DFT-HSE06 predicts that Ti3MoIr(001) surface in Cmcm, No. 63 (d_slab = 8.8 Å) has a work function Φ of 4.57 eV.
DFT-HSE06 predicts that Au2InAlTe4 in I-42m, No. 121 has an enthalpy of formation of -0.36 eV per atom.
HSEsol predicts that CoIn2(010) surface in Fddd, No. 70 (d_slab = 4.7 Å) has a calculated band gap of 0.00 eV.
DFT-PBEsol gives a neutral gold vacancy (VAu) (site 1 of 7) in Au14CuIn in Amm2, No. 38 (32-atom host supercell) an electronic density of states near the Fermi level (within about 0.4 eV) of 0.298 states/eV per atom.
DFT-PBEsol predicts that CsAu2F7(001) surface in C2/c, No. 15 (d_slab = 12.6 Å) has an IP of 7.75 eV.
r2SCAN+D3(BJ) gives Ir3Rh2Cu2 in Imm2, No. 44 an average volume per atom of 13.2 A^3/atom.
r2SCAN+D3(BJ) predicts that La4Ga2Al in R-3m, No. 166 has an electronic density of states near the Fermi level (within about 0.2 eV) of 0.973 states/eV per atom.
DFT-HSE06 gives K2CuVS4 in Fddd (remark: doubtful: it includes the strain energy of another functional's geometry) an enthalpy of formation of -1.14 eV per atom.
MACE-MPA-0 (machine-learned potential) predicts that Mn3CdGe2 in P6/mmm, No. 191 (remark: doubtful: it relaxed to a cell whose proportions differ from the given one's by over 8%) has an average volume per atom of 16.9 A^3/atom.
DFT-HSE06 predicts that a neutral nickel vacancy (VNi) (5-fold site) in Ca2Ni3AlSi4 in P-4m2, No. 115 (30-atom cell, μ_i = μ_i(pure element)) (remark: doubtful: it includes the strain energy of another functional's geometry) has a defect formation energy of 1.94 eV.
DFT-PBEsol gives Ba3CrN3(0001) surface in P6_3/m, No. 176 (d_slab = 5.4 Å) an IP of 1.96 eV.
DFT-r2SCAN predicts that LaTl2BiSe4 in P2/m has a lattice parameter along the a axis of 7.520 Å, a lattice parameter b of 4.349 Å and a c-axis length of 8.065 Å.